Computed values

r²SCAN gives TlMnIO6 (P312, trigonal) a mean Bader basin volume V_Bader of Tl of 31.7 Å^3, a mean Bader basin volume V_Bader of Mn of 6.8 Å^3, a mean Bader basin volume V_Bader of I of 8.8 Å^3 and a mean Bader basin volume V_Bader of O of 14.7 Å^3.

r²SCAN gives TiVGe (I4/mmm) an occupation n_3d per Ti atom of 3.0, a normalized first moment of the occupied Ti 3d projected density of states about E_F of -1.62 eV, an occupation n_3d per V atom of 4.0, a normalized first moment of the occupied V 3d projected density of states about E_F of -1.66 eV, an occupation n_4s per Ge atom of 1.4 and a normalized first moment of the occupied Ge 4s projected density of states about E_F of -9.29 eV.

r²SCAN predicts that Hf2NbNi (P4/mmm, tetragonal) has a V_zz(Hf) of 2.69 ×10²¹ V/m², an asymmetry parameter η of the Hf EFG tensor of 0.00, a Hf NQCC (absolute value) of 219 MHz, a max. NQR freq. (Hf) of 47.0 MHz, a V_zz(Nb) of 4.05 ×10²¹ V/m² and an asymmetry parameter η of the Nb EFG tensor of 0.00.

r2SCAN+rVV10 predicts that SrCa2Ni (Cmcm, orthorhombic) has a DOS at the Fermi level of 0.54 per eV per atom.